Formula, System, Theory, Net spin on all the As atoms [electrons], Net spin on all the Ga atoms [electrons], Net spin on all the W atoms [electrons]
ZB gallium(III) arsenide, "W in an interstitial position (W_i), charge +1, spin 1/2, about C3v symmetry", DD-PBE0 on HSE06 geometries, 0.24, 0.08, 0.67